Computed values

With r2SCAN, we obtain for Y2Sc2Rh (C2/c) an Y 4d contribution to N(EF) in states per eV per Y atom of 1.09, a Sc 3d contribution to N(EF) in states per eV per Sc atom of 0.84 and a Rh 4d contribution to N(EF) in states per eV per Rh atom of 0.18.
With r2SCAN+U+rVV10, we obtain for RbCaMn2Br8 (P-3) a Ca 3d contribution to N(EF) in states per eV per Ca atom of 0.070, a Mn 3d contribution to N(EF) in states per eV per Mn atom of 0.70 and a Br 4p contribution to N(EF) in states per eV per Br atom of 1.00.
With r2SCAN+rVV10, we obtain for Zr2SiAsTe2 (P-4m2) a Zr 4d contribution to N(EF) in states per eV per Zr atom of 0.44, a Si 3p contribution to N(EF) in states per eV per Si atom of 0.16, an As 4s contribution to N(EF) in states per eV per As atom of 0.015, an As 4p contribution to N(EF) in states per eV per As atom of 0.078, a Te 5s contribution to N(EF) in states per eV per Te atom of 0.007 and a Te 5p contribution to N(EF) in states per eV per Te atom of 0.079.
Calculations on Ta10Nb (C2/m) with r2SCAN yield a Ta 5d contribution to N(EF) in states per eV per Ta atom of 1.05 and a Nb 4d contribution to N(EF) in states per eV per Nb atom of 1.04.
With r2SCAN, we obtain for Mn3GaC (Pm-3m) a Mn 3d contribution to N(EF) in states per eV per Mn atom of 0.58, a Ga 4s contribution to N(EF) in states per eV per Ga atom of 0.028, a Ga 4p contribution to N(EF) in states per eV per Ga atom of 0.18 and a C 2p contribution to N(EF) in states per eV per C atom of 0.17.
With r2SCAN, we obtain for SrZn3Ge2 (C2/m) a Sr 4d contribution to N(EF) in states per eV per Sr atom of 0.14, a Zn 3d contribution to N(EF) in states per eV per Zn atom of 0.007, a Ge 4s contribution to N(EF) in states per eV per Ge atom of 0.037 and a Ge 4p contribution to N(EF) in states per eV per Ge atom of 0.22.
With r2SCAN, we obtain for NiRuZnSn (F-43m) a Ni 3d contribution to N(EF) in states per eV per Ni atom of 0.59, a Ru 4d contribution to N(EF) in states per eV per Ru atom of 0.75, a Zn 3d contribution to N(EF) in states per eV per Zn atom of 0.009, a Sn 5s contribution to N(EF) in states per eV per Sn atom of 0.021 and a Sn 5p contribution to N(EF) in states per eV per Sn atom of 0.27.
With r2SCAN, we obtain for RuRh3Al4 (Pmmm) a Ru 4d contribution to N(EF) in states per eV per Ru atom of 0.28, a Rh 4d contribution to N(EF) in states per eV per Rh atom of 0.20 and an Al 3p contribution to N(EF) in states per eV per Al atom of 0.078.
Calculations on ScGaAl6 (Cmmm) with r2SCAN yield a Sc 3d contribution to N(EF) in states per eV per Sc atom of 0.64, a Ga 4s contribution to N(EF) in states per eV per Ga atom of 0.068, a Ga 4p contribution to N(EF) in states per eV per Ga atom of 0.29 and an Al 3p contribution to N(EF) in states per eV per Al atom of 0.22.
With r2SCAN, we obtain for Ir5Al (Cmmm) an Ir 5d contribution to N(EF) in states per eV per Ir atom of 0.91 and an Al 3p contribution to N(EF) in states per eV per Al atom of 0.10.
With r2SCAN, we obtain for ZrPd3In2 (P4/mmm) a Zr 4d contribution to N(EF) in states per eV per Zr atom of 0.48, a Pd 4d contribution to N(EF) in states per eV per Pd atom of 0.12, an In 5s contribution to N(EF) in states per eV per In atom of 0.052 and an In 5p contribution to N(EF) in states per eV per In atom of 0.26.
Calculations on Mg2NiIn (P6_3/mmc) with r2SCAN yield a Ni 3d contribution to N(EF) in states per eV per Ni atom of 0.39, an In 5s contribution to N(EF) in states per eV per In atom of 0.046 and an In 5p contribution to N(EF) in states per eV per In atom of 0.62.
Calculations on BaMg2PtAg (I4mm) with r2SCAN yield a Ba 5d contribution to N(EF) in states per eV per Ba atom of 0.72, a Pt 5d contribution to N(EF) in states per eV per Pt atom of 0.15 and an Ag 4d contribution to N(EF) in states per eV per Ag atom of 0.035.
With r2SCAN, we obtain for Zr2Ni4InAl (P-3m1) a Zr 4d contribution to N(EF) in states per eV per Zr atom of 0.81, a Ni 3d contribution to N(EF) in states per eV per Ni atom of 0.43, an In 5s contribution to N(EF) in states per eV per In atom of 0.025, an In 5p contribution to N(EF) in states per eV per In atom of 0.62 and an Al 3p contribution to N(EF) in states per eV per Al atom of 0.52.
With r2SCAN, we obtain for Ti6TaFe5 (Immm) a Ti 3d contribution to N(EF) in states per eV per Ti atom of 0.57, a Ta 5d contribution to N(EF) in states per eV per Ta atom of 1.10 and a Fe 3d contribution to N(EF) in states per eV per Fe atom of 0.71.
With r2SCAN+rVV10, we obtain for Sb2Po2S (R-3m) a Sb 5s contribution to N(EF) in states per eV per Sb atom of 0.00, a Sb 5p contribution to N(EF) in states per eV per Sb atom of 0.001, a Po 6p contribution to N(EF) in states per eV per Po atom of 0.001 and a S 3p contribution to N(EF) in states per eV per S atom of 0.001.
Calculations on Hf2TiCu2Zn5 (P4/mbm) with r2SCAN yield a Hf 5d contribution to N(EF) in states per eV per Hf atom of 0.74, a Ti 3d contribution to N(EF) in states per eV per Ti atom of 0.87, a Cu 3d contribution to N(EF) in states per eV per Cu atom of 0.085 and a Zn 3d contribution to N(EF) in states per eV per Zn atom of 0.011.
With r2SCAN+rVV10, we obtain for CaLaP (I4/mmm) a Ca 3d contribution to N(EF) in states per eV per Ca atom of 0.18, a La 5d contribution to N(EF) in states per eV per La atom of 1.60, a La 4f contribution to N(EF) in states per eV per La atom of 0.080 and a P 3p contribution to N(EF) in states per eV per P atom of 0.082.
Calculations on La6Ge3SeS2 (C2/m) with r2SCAN+rVV10 yield a La 5d contribution to N(EF) in states per eV per La atom of 0.15, a La 4f contribution to N(EF) in states per eV per La atom of 0.037, a Ge 4s contribution to N(EF) in states per eV per Ge atom of 0.00, a Ge 4p contribution to N(EF) in states per eV per Ge atom of 0.31, a Se 4p contribution to N(EF) in states per eV per Se atom of 0.046 and a S 3p contribution to N(EF) in states per eV per S atom of 0.042.
Calculations on Ba4LaTa3O12 (Im-3m) with r2SCAN yield a Ba 5d contribution to N(EF) in states per eV per Ba atom of 0.096, a La 5d contribution to N(EF) in states per eV per La atom of 0.37, a La 4f contribution to N(EF) in states per eV per La atom of 0.045, a Ta 5d contribution to N(EF) in states per eV per Ta atom of 1.38 and an O 2p contribution to N(EF) in states per eV per O atom of 0.051.
Calculations on Ti3Rh4Si (Pmma) with r2SCAN yield a Ti 3d contribution to N(EF) in states per eV per Ti atom of 1.08, a Rh 4d contribution to N(EF) in states per eV per Rh atom of 0.41 and a Si 3p contribution to N(EF) in states per eV per Si atom of 0.20.
Calculations on Eu2CdAs2 (Cmc2_1) with r2SCAN+rVV10 yield a Eu 5d contribution to N(EF) in states per eV per Eu atom of 0.039, a Eu 4f contribution to N(EF) in states per eV per Eu atom of 0.18, a Cd 4d contribution to N(EF) in states per eV per Cd atom of 0.001, an As 4s contribution to N(EF) in states per eV per As atom of 0.001 and an As 4p contribution to N(EF) in states per eV per As atom of 0.018.
With r2SCAN, we obtain for Ca5InAl5 (P-6m2) a Ca 3d contribution to N(EF) in states per eV per Ca atom of 0.36, an In 5s contribution to N(EF) in states per eV per In atom of 0.014, an In 5p contribution to N(EF) in states per eV per In atom of 0.94 and an Al 3p contribution to N(EF) in states per eV per Al atom of 0.30.
With r2SCAN, we obtain for Pd3Pt3In2 (Pmmm) a Pd 4d contribution to N(EF) in states per eV per Pd atom of 0.74, a Pt 5d contribution to N(EF) in states per eV per Pt atom of 0.87, an In 5s contribution to N(EF) in states per eV per In atom of 0.18 and an In 5p contribution to N(EF) in states per eV per In atom of 0.12.